Zr3Si [No. 86], at 600 kelvin; r2SCAN; median free path (heat carriers) 27 nm; median speed (heat carriers) 2.9 km/s; median lifetime (heat carriers) 9.4 ps